Calculated properties

baddeleyite-type hafnium oxide, hafnium-site vacancy (V_Hf), μ_tot(q = +1) = 1 μB, μ_tot(q = 0) = 0 μB
functional: DD-r²SCAN
remark: the same atoms are lower as another defect; the carrier changes its orbital on the way; the host also self-traps holes; from an extrapolated curve; such barriers missed their lab check, and real ones can be far lower
classical capture barrier from the configuration-coordinate curves (hole capture at charge 0): 0.00 eV